Ga2SrO4 [Fd-3m, cubic] by HSE06 -> G_VRH 30.94 GPa, Young's modulus (Voigt–Reuss–Hill average) 87.05 GPa, elastic stiffness constant C11 166.8 GPa, elastic stiffness constant C12 149.5 GPa, elastic stiffness constant C44 67.19 GPa, ν_VRH 0.406
Cd6S5Se [C222, orthorhombic] by PET-OMAD-S (machine-learned potential) -> G_VRH 15.95 GPa, Young's modulus (Voigt–Reuss–Hill average) 43.90 GPa, ω_max(Γ) of the simulation cell 281.4 cm-1, ν_VRH 0.376, aggregate compressional wave velocity VP 4.006 km/s, S-wave velocity of the polycrystalline material 1.786 km/s
Mg3Sr4 [I4/mmm, tetragonal] by SevenNet-0 (machine-learned potential) -> G_VRH 7.89 GPa, Young's modulus (Voigt–Reuss–Hill average) 20.24 GPa, elastic stiffness constant C11 23.76 GPa, elastic stiffness constant C12 9.93 GPa, elastic stiffness constant C13 11.20 GPa, elastic stiffness constant C33 27.76 GPa
ordered KYSiSe0.5S3.5 [P1, triclinic] by MACE-MPA-0 (machine-learned potential) -> G_VRH 12.75 GPa, Young's modulus (Voigt–Reuss–Hill average) 32.49 GPa, ω_max(Γ) of the simulation cell 538.7 cm-1, mixing enthalpy with respect to P21 KYSiS4 and P21 KYSiSe4 6.567 meV/atom, ν_VRH 0.274, aggregate compressional wave velocity VP 3.825 km/s
Zn3Be2SSe4 [Cm, monoclinic] by PET-MAD-S 1.6+D3(BJ) (machine-learned potential) -> G_VRH 40.82 GPa, Young's modulus (Voigt–Reuss–Hill average) 102.9 GPa, ν_VRH 0.261, aggregate compressional wave velocity VP 5.113 km/s, S-wave velocity of the polycrystalline material 2.908 km/s, Debye temperature ΘD from the average sound velocity 358.6 K
Fe3SrBa2O9 [P-3m1, trigonal] by PET-OMat-S (machine-learned potential) -> G_VRH 78.72 GPa, Young's modulus (Voigt–Reuss–Hill average) 193.6 GPa, ω_max(Γ) of the simulation cell 465.4 cm-1, mixing enthalpy with respect to Pm-3m BaFeO3 and Pm-3m SrFeO3 5.996 meV/atom, ν_VRH 0.230, aggregate compressional wave velocity VP 6.176 km/s
AuPt2Ba6 [P-31m, trigonal] by PET-MAD-S 1.6 (machine-learned potential) -> G_VRH 8.17 GPa, Young's modulus (Voigt–Reuss–Hill average) 21.49 GPa, elastic stiffness constant C11 33.67 GPa, elastic stiffness constant C12 14.32 GPa, elastic stiffness constant C13 12.40 GPa, elastic stiffness constant C33 30.01 GPa
GaZnAgTe3 [Cm, monoclinic] by PBEsol -> G_VRH 19.40 GPa, Young's modulus (Voigt–Reuss–Hill average) 51.39 GPa, ν_VRH 0.324, aggregate compressional wave velocity VP 3.549 km/s, S-wave velocity of the polycrystalline material 1.810 km/s, Debye temperature ΘD from the average sound velocity 196.0 K
Ni4MgAs2 [P42/mnm, tetragonal] by SevenNet-l3i5 (machine-learned potential) -> G_VRH 28.77 GPa, Young's modulus (Voigt–Reuss–Hill average) 80.38 GPa, elastic stiffness constant C11 139.8 GPa, elastic stiffness constant C12 114.8 GPa, elastic stiffness constant C13 121.0 GPa, elastic stiffness constant C33 205.6 GPa
Al6P5Sb [P3m1, trigonal] by PET-MAD-S 1.6 (machine-learned potential) -> G_VRH 41.26 GPa, Young's modulus (Voigt–Reuss–Hill average) 104.3 GPa, elastic stiffness constant C11 132.5 GPa, elastic stiffness constant C12 46.06 GPa, elastic stiffness constant C13 38.24 GPa, elastic stiffness constant C33 153.4 GPa
Li2AgMnCl6 [P1] by PET-OMat-S (machine-learned potential) -> G_VRH 8.83 GPa, Young's modulus (Voigt–Reuss–Hill average) 22.91 GPa, ν_VRH 0.297
Al8Cu5CoNi2 [Amm2, orthorhombic] by MACE-MPA-0 (machine-learned potential) -> G_VRH 42.51 GPa, Young's modulus (Voigt–Reuss–Hill average) 116.0 GPa, ω_max(Γ) of the simulation cell 342.4 cm-1, mixing enthalpy with respect to Cmmm NiCu3Al4 and Cmmm NiCo3Al4 -10.22 meV/atom, ν_VRH 0.364, aggregate compressional wave velocity VP 5.838 km/s
TaV3Cr2Co2 [I4mm] by PET-OMat-S (machine-learned potential) -> G_VRH 65.47 GPa, Young's modulus (Voigt–Reuss–Hill average) 177.2 GPa, ω_max(Γ) of the simulation cell 317.3 cm-1, mixing enthalpy with respect to P4/mmm Ta2CrCo and P4/mmm V2CrCo 22.28 meV/atom, ν_VRH 0.353, aggregate compressional wave velocity VP 5.655 km/s
Ni5V [C2/m, monoclinic] by SevenNet-0 (machine-learned potential) -> G_VRH 58.69 GPa, Young's modulus (Voigt–Reuss–Hill average) 159.1 GPa, ν_VRH 0.356, aggregate compressional wave velocity VP 5.483 km/s, S-wave velocity of the polycrystalline material 2.595 km/s, Debye temperature ΘD from the average sound velocity 391.6 K
ordered Sc3Al0.5Ga0.5O [Fmmm, orthorhombic] by SevenNet-l3i5 (machine-learned potential) -> G_VRH 26.48 GPa, Young's modulus (Voigt–Reuss–Hill average) 71.82 GPa, ω_max(Γ) of the simulation cell 401.5 cm-1, mixing enthalpy with respect to Pmmm Sc3GaO and Pmmm Sc3AlO 2.830 meV/atom, ν_VRH 0.356, aggregate compressional wave velocity VP 5.551 km/s
YHfIr2 [P4/mmm] by PET-OMAD-S (machine-learned potential) -> G_VRH 55.44 GPa, Young's modulus (Voigt–Reuss–Hill average) 149.2 GPa, elastic stiffness constant C11 213.8 GPa, elastic stiffness constant C12 123.2 GPa, elastic stiffness constant C13 136.2 GPa, elastic stiffness constant C33 234.7 GPa
RuTa2 [Fmmm, orthorhombic] by MACE-MPA-0 (machine-learned potential) -> G_VRH 78.47 GPa, Young's modulus (Voigt–Reuss–Hill average) 214.9 GPa, elastic stiffness constant C11 372.9 GPa, elastic stiffness constant C12 226.4 GPa, elastic stiffness constant C13 226.1 GPa, elastic stiffness constant C33 366.9 GPa
Ni6Ir2Mn [P-1, triclinic] by PET-OMat-S (machine-learned potential) (remark: not the ground state) -> G_VRH 94.56 GPa, Young's modulus (Voigt–Reuss–Hill average) 232.6 GPa, ν_VRH 0.230, aggregate compressional wave velocity VP 4.677 km/s, S-wave velocity of the polycrystalline material 2.769 km/s, Debye temperature ΘD from the average sound velocity 400.6 K
VB3 [C2/m, monoclinic] by MACE-MPA-0 (machine-learned potential) -> G_VRH 211.0 GPa, Young's modulus (Voigt–Reuss–Hill average) 512.5 GPa, ν_VRH 0.215, aggregate compressional wave velocity VP 11.51 km/s, S-wave velocity of the polycrystalline material 6.936 km/s, Debye temperature ΘD from the average sound velocity 1147 K
NbGe2 [P6422] by PET-MAD-S 1.6 (machine-learned potential) -> G_VRH 115.7 GPa, Young's modulus (Voigt–Reuss–Hill average) 271.2 GPa, elastic stiffness constant C11 265.9 GPa, elastic stiffness constant C12 38.24 GPa, elastic stiffness constant C13 76.49 GPa, elastic stiffness constant C33 347.3 GPa
PbNbF6 [Fm-3m] by PBEsol -> G_VRH 13.42 GPa, Young's modulus (Voigt–Reuss–Hill average) 37.06 GPa, elastic stiffness constant C11 124.0 GPa, elastic stiffness constant C12 15.78 GPa, elastic stiffness constant C44 2.34 GPa, ν_VRH 0.381
Sc2Se3 [P21/m, monoclinic] by PET-OMat-S (machine-learned potential) -> G_VRH 21.82 GPa, Young's modulus (Voigt–Reuss–Hill average) 55.27 GPa, ν_VRH 0.267, aggregate compressional wave velocity VP 3.982 km/s, S-wave velocity of the polycrystalline material 2.246 km/s, Debye temperature ΘD from the average sound velocity 254.1 K
Sn2Pd4Ca [I4/mcm, tetragonal] by PET-OMat-S (machine-learned potential) -> G_VRH 14.03 GPa, Young's modulus (Voigt–Reuss–Hill average) 40.20 GPa, elastic stiffness constant C11 117.3 GPa, elastic stiffness constant C12 82.05 GPa, elastic stiffness constant C13 92.36 GPa, elastic stiffness constant C33 132.1 GPa
Al5NiPt2Ru2 [P4/mmm, tetragonal] by MACE-MPA-0 (machine-learned potential) -> G_VRH 81.69 GPa, Young's modulus (Voigt–Reuss–Hill average) 215.5 GPa, elastic stiffness constant C11 270.8 GPa, elastic stiffness constant C12 156.5 GPa, elastic stiffness constant C13 158.4 GPa, elastic stiffness constant C33 298.0 GPa